[PBE+U] Sr3Mn2O5F2 (space group I4/mmm): net magnetic moment = 0.00 μB per atom
[DFT-PBE] CdCrF4 (space group I4/mcm), +3% shear strain between [110] and [001]: net magnetic moment = 0.67 μB per atom
[DFT (LDA)] copper chromium disulfide (CuCrS2) (space group P-3m1): net magnetic moment = 0.75 μB per atom
[DFT-PBEsol] Co3Ge2 (space group P-6m2), -1.5% [0001] uniaxial strain: net magnetic moment = 0.38 μB per atom
[DFT-PBEsol] Pd2CoNi (space group Fm-3m), at 6 GPa: net magnetic moment = 0.83 μB per atom
[optB88-vdW] MnFePtPd9 (space group P3m1): net magnetic moment = 0.83 μB per atom
[rev-vdW-DF2] MoVTi2Se8 (space group P2/m): net magnetic moment = 0.05 μB per atom
[DFT-PBE] FeRhNiAl (space group Pmmm), at the lattice parameters of FeRhPtAl: net magnetic moment = 0.96 μB per atom